Calculated properties

inverse spinel NiFe2O4 (space group Imma, No. 74) / AM05 / Ni spin moment 1.30 μB / Fe spin moment 3.40 μB; vs observed: NiFe2O4 (Fd-3m): ordered moment = 4.73 μB (for Fe, octahedral site, neutron diffraction); NiFe2O4 (inverse spinel, Fd-3m): ordered moment = 2.22 μB (for Ni, octahedral B site, neutron diffraction)